r²SCAN ΔSCF on r²SCAN+rVV10 geometries run on β-Si3N4(0001) with 6.0 NH2 and 6.0 NH per nm², N atom (in Cl2H3HfN2; bonded to 2 H, N and Hf) of the adsorbed product of the step N-HfCl3* + N2H4 → N-HfCl2(NHNH2)* + HCl (earlier: HfCl4 binds at N-H and loses Cl as HCl), coverage 0.67 per nm² (remark: its lab check passed, but had no case like this; the product may have lower forms) finished: core-level N 1s binding energy (from the vacuum level of the adsorbate-free surface, calibrated to one measured line) = 404.19 eV, core-level N 1s binding-energy shift (relative to the substrate's own line) = 3.77 eV, initial-state part of the N 1s shift (relative to the substrate's own line) = 2.76 eV, final-state (screening) part of the N 1s shift (relative to the substrate's own line) = 1.01 eV